Simulation summary

crystal, symmetry, case, theory, remark, result
a-InGaZnO4 cooled at a rate of 270 × 10¹² K/s, -, "O atom (bonded to 3 In and 1 Zn; 3.25 Å from the defect) at an O vacancy (charge +2; the missing O was bonded to 1 In, 1 Ga and 1 Zn; nearest metals Ga at 1.7 Å, Zn at 2.4 Å, In at 2.9 Å, Zn at 3.1 Å and In at 3.6 Å)", r2SCAN, "such values missed their lab check; a learned potential made the glass; the structure isn't a minimum in HSE06; the sign means little, as η is near 1", ¹⁷O QCC (C_Q) 3.76 MHz; η_Q 0.98
gas-phase dissociative ionization e⁻ + Hf(OMe) → Hf⁺ + OCH3 + 2 e⁻, -, -, CCSD(T)//ωB97X-D3(BJ), not checked against measurements; an atom's spin-orbit lowering may be too small, thermodynamic threshold energy at 0 K 11.76 eV
diamond-cubic Ge, Fd-3m, "As on Ge's site next to As on Ge's site, at the measured lattice, charge 0, atom: As with 3 Ge at 2.47 Å, part of the defect", HSE06 ΔSCF on r²SCAN geometries, such values missed their lab check; one k-point can split like atoms by about 0.3 eV, As 3d binding energy minus that of arsenic substituting for germanium in charge state +1 -0.98 eV
α-SnO, "P4/nmm, #129", "O monovacancy (VO), charge 0, atom: Sn with 3 O at 2.23 to 2.26 Å, 2.2 Å from the defect", HSE06 ΔSCF on r²SCAN geometries, "such values missed their lab check, which had only other elements", ΔE_B(Sn 3d) relative to the perfect crystal -0.45 eV
"fluorinated monoclinic ZrO2(-111), with 18.0 F per nm²", -, "etch step *ZrF4 + *O + HF(g) + HF(g) → *ZrF4-F + *O-H + HF(g) (HF splitting its H-F bond over ZrF4 and O, with a second HF as the proton's relay), at a site with one Zr that starts bonded to O at 1.97, O at 1.99, O at 2.24, F at 2.02, F at 2.07, F at 2.16 and F at 2.36 Å, 1.33 nm² cell", transition-state theory on r²SCAN+rVV10, "not checked against measurements; the products lie above the transition state; the surface is metastable, as it has a lower form", common logarithm of the rate coefficient in s⁻¹ for crossing the barrier from the adsorbed state at 25 °C -6.4; common logarithm of the rate coefficient in s⁻¹ for crossing the barrier from the adsorbed state at 250 °C 1.6; common logarithm of the rate coefficient in s⁻¹ for crossing the barrier from the adsorbed state at 600 °C 5.8
MoCl5 adsorbed on AlN(0001) with NH2 on 3/4 of the top Al atoms and NH3 on the remaining 1/4, -, "coverage 1.00 per nm², intact", r²SCAN+rVV10, "not checked against measurements; the gap nearly closes, so it's sensitive to the cell and method; the slab has an unscreened polarization field; at best metastable, as a reacted form is lower in r2SCAN+rVV10", "energy of adsorption, negative when adsorption is favorable -0.70 eV"
"bare Si(100), with buckled dimers (p(2×2))", -, "surface Si atom (bonded to 3 Si, and to Si of the adsorbate; 0.3 Å below the adsorbate-free surface's top heavy atom) beside reacted SiH3(NMe2) (split into SiH3 (on Si) and C2H6N (on Si)), coverage 0.85 per nm²", r²SCAN+rVV10, other products may be lower, min. Si-Si bond distance 2.36 Å; maximum Si–Si bond length 2.41 Å; Si–Si(adsorbate) bond length 2.34 Å
the gas-phase reaction Si(OMe)3(Me-amd) → Si(OMe)3 + Me-amd, -, "Me-amd: N,N'-dimethylacetamidinato", a collision-limit estimate on CCSD(T)//PBE0-D3(BJ), not checked against measurements; the program warned about an electronic state, log10 of an upper bound on the high-pressure rate constant in s⁻¹ at 200 °C -29.2; log10 of an upper bound on the high-pressure rate constant in s⁻¹ at 300 °C -20.5; log10 of an upper bound on the high-pressure rate constant in s⁻¹ at 400 °C -14.4
wurtzite GaN in which Be replaces 18.8% of the cations and 6.25% of the N sites are left vacant for charge compensation, -, "stress-free, one quasi-random Ga39Be9N45 cell, single domain", HSE06, not checked against measurements, elastic stiffness C11 318 GPa; elastic stiffness C12 119 GPa; elastic stiffness C13 92 GPa; elastic stiffness C33 349 GPa; elastic stiffness C44 87 GPa
amorphous SiO2 with 4.1 OH/nm², -, "reaction O-H* + MoO2Cl2 → O-MoO2Cl* + HCl at a full inhibitor layer of bis(dimethylamino)dimethylsilane (bound by SiMe2(NMe2)2 + H* → SiC4H12N* + C2H7N; 2.1 per nm²), less one molecule per cell,, 1.45 nm² cell, gas at 10 Pa", transition-state theory on rev-vdW-DF2//r²SCAN+rVV10, not checked against measurements; a higher saddle may lie on the way; an unconfirmed saddle; one patch of a glass that a learned potential made; the reference layer relaxed to a lower form; the slab has a lower form; with estimated vibrations, "Arrhenius activation energy of the reaction from the adsorbed state at 400 °C 0.84 eV; log10[k(400 °C)/s⁻¹] for the adsorbed precursor state reacting 6.9; decadic logarithm of the reverse reaction rate constant, k in s⁻¹, at 400 °C 11.5; decadic logarithm of the reaction probability per incident molecule at 400 °C -6.8"
amorphous Al2O3 with 7.2 OH per nm², -, "reaction W(CO)6 → W(CO)5* + CO, 1.11 nm² cell, gas at 10 Pa", transition-state theory on r²SCAN+rVV10, this method missed its lab check on sticking probabilities; one patch of a glass that a learned potential made; other bonds change too; the slab has a lower form, "decadic logarithm of the reverse reaction rate constant, k in s⁻¹, at 250 °C 6.1; decadic logarithm of the reaction probability per incident molecule at 250 °C -10.5"
a single W adatom on Ta(110), -, unreacted with the surface, RPBE, the same calculation in r2SCAN+rVV10 missed its lab check, binding energy relative to the free atom (positive = bound) 6.09 eV